* hydroxylated monoclinic HfO2 (-111) facet with 2.3 terminal OH and 2.3 μ-OH groups per nm², C atom (bonded to N and 2 C; C-N 1.35 Å, C-C 1.40 to 1.41 Å) of intact adsorbed benzotriazole, coverage 0.76 × 10¹⁴ cm⁻²: r²SCAN+rVV10 z coordinate relative to the highest non-hydrogen atom of the slab without adsorbate 2.6 angstrom
* amorphous Al2O3 with 7.2 OH per nm², Cl atom (bonded to Si; Cl-Si 2.06 Å; one of 2 alike) of intact adsorbed SiCl4, coverage 0.90 per nm²: r²SCAN+rVV10 (remark: one small patch, and a learned potential made the glass; the surface is metastable, as it has a lower form; a bond of the surface opens) z coordinate relative to the highest non-hydrogen atom of the slab without adsorbate 1.4 angstrom
* clean Mo(110), C atom (bonded to 2 C and N, and to Mo of the surface; C-C 1.41 to 1.45 Å, C-N 1.43 Å, C-surface Mo 2.47 Å) of intact adsorbed benzotriazole, coverage 0.89 × 10¹⁴ cm⁻²: r²SCAN+rVV10 z coordinate relative to the highest non-hydrogen atom of the slab without adsorbate 2.1 angstrom
* bare Ru(0001), C atom (bonded to F and 2 C, and to Ru of the surface; C-F 1.38 Å, C-C 1.47 to 1.50 Å, C-surface Ru 2.15 Å) of intact adsorbed hexafluorobutadiene, coverage 0.99 per nm²: r²SCAN+rVV10 z coordinate relative to the highest non-hydrogen atom of the slab without adsorbate 2.0 angstrom
* bare (010) surface of NiSi (space group Pnma, b < a and b < c), N atom (in C6H18N3Si; bonded to 2 C and Si; N-C 1.47 to 1.48 Å, N-Si 1.79 Å) of reacted SiH(NMe2)3 (split into C6H18N3Si (on Si) and H (on Ni)), coverage 0.89 × 10¹⁴ cm⁻²: r²SCAN+rVV10 (remark: the thin slab distorts; the surface is metastable, as it has a lower form; other products may be lower) z coordinate relative to the highest non-hydrogen atom of the slab without adsorbate 2.3 angstrom
* clean Ir(111), Mo atom (bonded to 2 O and 2 Cl, and to 2 Ir of the surface) of intact adsorbed MoO2Cl2, coverage 0.98 × 10¹⁴ cm⁻²: r²SCAN+rVV10 (remark: partly dissociated, with a bond stretched by over 18%; at best metastable, as a reacted form is lower) z coordinate relative to the highest non-hydrogen atom of the slab without adsorbate 2.3 angstrom
* NH2- and NH-covered beta-phase Si3N4(0001) (6.0 and 6.0 per nm², respectively), Cl atom (bonded to Ge; Cl-Ge 2.19 Å; one of 2 alike) of intact adsorbed GeCl4, coverage 0.67 × 10¹⁴ cm⁻²: r²SCAN+rVV10 (remark: a bond of the surface opens) z coordinate relative to the highest non-hydrogen atom of the slab without adsorbate 2.8 angstrom